Simulation summary

tetragonal NbAlSr2O6 (No. 87), uniaxial strain ∥ [110]: +2.4%, transverse dimensions constant; r2SCAN meta-GGA (remark: doubtful); strain energy E_s: 6.185 meV/atom; tension-positive uniaxial stress: 6.676 GPa
hexagonal delafossite CuYO2, (0001)-plane biaxial strain: +1%, cell clamped out of plane; MACE-MPA-0 (machine-learned potential); strain energy E_s: 2.398 meV/atom; mean in-plane stress σ_∥ (positive = tensile): 2.390 GPa
tetragonal Mg5SeTe4 (No. 119), under biaxial strain of -1% in the (001) plane; PET-OMAD-S (machine-learned potential); strain energy E_s: 0.668 meV/atom; mean in-plane stress σ_∥ (positive = tensile): -0.344 GPa
cubic MnZr3O (No. 221), [110] axis strained uniaxially by -2%; PBEsol+U (remark: doubtful); strain energy E_s: 3.394 meV/atom; tension-positive uniaxial stress: -2.988 GPa
Zn2SiO4-III, under +1.5% shear between [001] and [010]; N12; strain energy E_s: 0.433 meV/atom; shear stress: 0.738 GPa
rhombohedral GeSe (No. 166), under +3.6% shear between [1-100] and [11-20]; vdW-DF3-opt2; strain energy E_s: 3.759 meV/atom; shear stress: 1.422 GPa
monoclinic Pt2NbTa (No. 12), under biaxial strain of +2.4% in the (001) plane; PET-MAD-S 1.6 (machine-learned potential); strain energy E_s: 24.26 meV/atom; mean in-plane stress σ_∥ (positive = tensile): 9.380 GPa
tetragonal Cd4MgO5 (No. 87), under biaxial strain of +1% in the (100) plane; r2SCAN meta-GGA; strain energy E_s: 1.676 meV/atom; mean in-plane stress σ_∥ (positive = tensile): 2.123 GPa